Simulation summary

With PET-OMAD-S (machine-learned potential), we obtain for Au₃Sb₂ [Ibam] a volume of 22.0 Å³ per atom.

With HSE06 hybrid DFT, we obtain for the (100) surface of CaPdBN [P4/nmm] (9.3 Å film) a computed minimum direct band gap of 0.455 eV.

With HSE12s, we obtain for RhPt3 [I4/mmm] a computed bandgap of 0.00 eV.

With HSEsol, we obtain for a two-dimensional structure of ScOBr [Pmmn] (N = 3 layers) a computed minimum direct band gap of 4.846 eV and a hole effective mass (harmonic mean over directions) of 1.034 m0.

With vdW-DF-C09, we obtain for a neutral H vacancy (site 1 of 2) in CaP2O4H4 [C2/c] (66-atom cell, from the pure elements) (remark: doubtful: it includes the strain energy of another functional's geometry) a ΔEf of 1.60 eV.

With DFT (PBEsol), we obtain for RuRhCo [I4mm] (remark: doubtful) a net magnetic moment μ of 0.28 μB/atom.

With r2SCAN meta-GGA, we obtain for the Va_Se⁰ defect in Y₃SeS₂ [P3̄m1] (24-atom supercell, referenced to the pure elements) a ΔEf of 4.08 eV.

With r2SCAN meta-GGA, we obtain for the Rb₂TcCl₂Br₄ (101) surface [I4/mmm] (5.8 Å slab) an electron work function of 5.32 eV.

With r2SCAN meta-GGA, we obtain for the Ta₂NbRu₃ (110) surface [P4/mmm] (8.6 Å slab) a surface energy of 2.39 J m-2.

Calculations on Ba₂SiS₄ [P2₁/m] with TASK yield a computed widest band gap in the vicinity of the Fermi level of 4.622 eV and a computed energy separation between the highest filled and lowest empty states of 4.622 eV.

With HSE06@PBE, we obtain for 2H-LiTaS₂ [P6₃/mmc] a computed widest band gap in the vicinity of the Fermi level of 1.086 eV and a computed energy separation between the highest filled and lowest empty states of 1.086 eV.

With DFT-LDA, we obtain for Pd5Cu5B2 [F-43m] (remark: doubtful: it includes the strain energy of another functional's geometry) an enthalpy of formation of -0.16 eV atom⁻¹.

With HSE06 hybrid DFT, we obtain for the (110) surface of UAu2Al2 [Cmme] (4.3 Å film) (remark: not the ground state) an electron work function of 4.10 eV.

Calculations on the (11-20) surface of K2PdNiH6 [P-3m1] (11.2 Å film) with GAM yield an electronic density of states near the Fermi level (within about 0.2 eV) of 0.072 states/eV per atom.

Calculations on the (100) surface of Ti5MoCu2 [I4/mmm] (11.1 Å film) with r2SCAN meta-GGA yield an electron work function of 4.25 eV.

With DFT (PBEsol), we obtain for PtSnSe [Pca21] a minimum optical phonon frequency ω_min at the Γ point (imaginary modes negative) of 78.70 cm^-1.

Calculations on YAuBi2 [P4/mmm] with r2SCAN meta-GGA yield a unit-cell edge length a of 4.911 Å and a c-axis length of 4.268 Å.

With AM05, we obtain for TiMoSe2Te2 [P3m1] an electronic density of states near the Fermi level (within about 0.4 eV) of 0.508 states/eV per atom.

With PET-OMat-S (machine-learned potential), we obtain for SrMgGa₄ [P6̄m2] a stiffness matrix element C44 of 23.35 GPa, a polycrystalline Poisson's ratio ν (Hill average) of 0.329, a longitudinal wave velocity of the polycrystalline aggregate of 3.307 km/s, an isotropic aggregate VS of 1.671 km/s and a Debye temperature ΘD from the average sound velocity of 199.6 K.

Calculations on Cd₃Y₄Ag [P4/mmm] with PET-MAD-S 1.6 (machine-learned potential) yield a volume of 25.5 Å³ per atom.

Calculations on the Cd₄ZnS₄Se (112̄0) surface [R3m] (6.1 Å slab) with HSE06 hybrid DFT yield a computed bandgap of 2.72 eV.

Calculations on the CaY₂Te₃ (112̄0) surface [P3̄m1] (6.5 Å slab) with SevenNet-0 (machine-learned potential) yield a surface energy of 0.43 J m-2.

With DFT (PBEsol), we obtain for the Zn_Mg defect in Rb₂MgMnF₆ [P4/mmm] (1 out of 4) (remark: not the ground state) a substitution energy E_sub of 3.60 eV.

Calculations on MgHfO₃ [R3̄] with DFT (PBEsol) (remark: doubtful) yield a hole effective mass (harmonic mean over directions) of 2.106 m0.